| compound | symmetry | method | result |
|---|---|---|---|
| Li3Zr12O8N8 | P2/m | r2SCAN | density 6.11 g/cm³; energy above competing phases 93 meV/atom; cohesive energy 6.74 eV/atom; states at Fermi level 0.32 per eV per atom |
| Mg5Bi2Te2 | I-42d | r²SCAN+rVV10 | density 4.59 g/cm³; energy above competing phases 6 meV/atom; cohesive energy 2.75 eV/atom |